1T-ZrSe2 (P-3m1); r2SCAN+rVV10; ρ: 5.38 g/cm3; energy relative to competing phases: -127 meV/atom; cohesion energy: 5.36 eV per atom [observed: density = 5.48 g/cm³ (hexagonal), cohesive energy = 5.09 eV per atom (heats of formation)]
Mg4ZnSe5 (R3m), Si-on-Se substitution; r2SCAN+rVV10, against HSE06's band edges; donor transition level below the conduction band minimum: 1.80 eV; acceptor level position above E_v: 2.18 eV; ionization energy of the deepest defect level, measured from the nearer band edge: 1.25 eV
MgNiIr (Imma), (101) surface; the study of adsorption in HSE06 (starting from r2SCAN's structures); ΔE_H* (HSE06): -0.55 eV
D03 Ta3W; revTPSS; magnetic moment: 0.00 Bohr magnetons per atom